* Σ9 (552)/(-1-12)[1-10] asymmetric tilt grain boundary in bcc W: r2SCAN meta-GGA smallest distance between two W atoms 2.46 Å